DFT results

Formula  Symmetry  Method  Result
Ba6PdPt  R-3  r2SCAN  volume 51 Å³/atom
Cs3Sn2Br9  P3m1  r²SCAN+rVV10  density 4.48 g/cm³; energy above competing phases 6 meV/atom; cohesive energy 3.03 eV/atom
La3GaN  Pm-3m  r²SCAN+rVV10  volume 26 Å³/atom
CsNa2Sb  Fm-3m  r²SCAN+rVV10  net magnetic moment 0.0 μB/atom
Sr5Sn3TeBr14  Imm2  r²SCAN with spin-orbit coupling  spin splitting at the valence edge in r2SCAN 141 meV; Rashba coefficient of the valence edge in r2SCAN 0.73 eV Å; share of the valence edge's spins on one axis in r2SCAN 98 %; overall share of the valence edge's spins on one axis in r2SCAN 98 %; spin splitting at the conduction edge in r2SCAN 13 meV
Mg2IrPt2Zn  P3m1  r2SCAN  formation energy -0.7 eV/atom
NbVS4Br4  C2  derived from perturbation theory for the dielectric response (r²SCAN)  birefringence within the layers 0.126
ZnHfF6  C2/m  r²SCAN, of the electrons alone, at long wavelengths  refractive index 1.461; birefringence 0.004